Calculated properties

- Sb4 Se3 (R-3m), +1% uniaxial strain along [1-100]: rVV10 energy relative to the unstrained cell 0.503 meV/atom, uniaxial stress, positive in tension 0.536 GPa
- Ag1 Ca2 Ga1 (P4/mmm): MS0 (remark: doubtful) mean Fermi velocity 6.000 10⁵ m/s
- Pb3Ge2Sn (Imm2): PBEsol formation energy 0.26 eV per atom
- Cs2CuInCl6 (Fm-3m): PET-OMAD-S (machine-learned potential) volume 25.7 Å³ per atom